AuSbO<sub>2</sub> (space group R-3m) / AM05 / bulk modulus B<sub>0</sub> 103 GPa
AlB6N7 (space group R3) / PET-OMat-S (machine-learned potential) / bulk modulus B<sub>0</sub> 127 GPa
Ir<sub>2</sub>Nb<sub>5</sub>Zr (space group P-4m2) / SevenNet-l3i5 (machine-learned potential) (remark: without LO-TO splitting) / ω<sub>max</sub>(Γ) 250 1/cm
LiY2RuO6 (space group C2/m), at 10 GPa / WC / maximum spin magnetic moment on a single atom 1.831 μB
hexagonal LiO, +1.5% uniaxial strain along [1-100], other dimensions held / MACE-MPA-0 (machine-learned potential) / strain-induced change in total energy 0.952 meV/atom / uniaxial tensile stress (negative in compression) 2.321 GPa
HfAg<sub>2</sub>Cl<sub>6</sub> (space group R-3) / r2SCAN+D3(BJ) / θ<sub>D</sub> from the mean sound velocity 150.0 K
Ga<sub>12</sub>W (space group Im-3) / r2SCAN meta-GGA (remark: doubtful) / mean atomic volume 17.8 Å³ per atom
In<sub>2</sub>F<sub>3</sub> (space group C2/m) / HSE06 hybrid DFT / calculated direct band gap 2.656 eV / 50th-percentile optical transition energy 5.158 eV
Mn<sub>12</sub>Ge<sub>5</sub> (space group R32) / PET-OMat-S (machine-learned potential) / mean atomic volume 12.6 Å³ per atom
CrBiF<sub>6</sub> (space group R-3) / LDA+U / maximum spin magnetic moment on a single atom 2.811 μB
Al<sub>5</sub>As<sub>4</sub>Bi (space group I-4) / r2SCAN+D3(BJ) / formation enthalpy -0.45 eV per atom
Pt<sub>2</sub>HfNbTe<sub>8</sub> (space group C2/m) / r2SCAN+rVV10 / calculated band gap 0.00 eV
Nb<sub>2</sub>CSe<sub>2</sub> (space group R-3m) / r2SCAN+D3(BJ) / formation enthalpy -0.93 eV per atom
PdLi<sub>2</sub>Ba (space group Cmcm) / DFT-LDA / density of states within about 0.2 eV of the Fermi energy 0.482 states/eV per atom
Au2Ag3 (space group Immm), +5.4% shear strain between [010] and [100] / r2SCAN meta-GGA / density of states within about 0.2 eV of the Fermi energy 0.237 states/eV per atom / strain-induced change in total energy 6.515 meV/atom / σ<sub>shear</sub> 2.178 GPa
ordered In0.5Ga0.25Al0.25Se (space group I-4) / TASK / directional harmonic mean hole mass ⟨1/m<sub>h</sub>*⟩⁻¹ 0.554 mₑ